Calculated properties

crystal	symmetry	theory	remark	highest optical phonon frequency at Γ [cm^-1]
Cd$_{2}$Hg$_{2}$SSe$_{3}$	P3m1	r²SCAN	without LO-TO splitting	264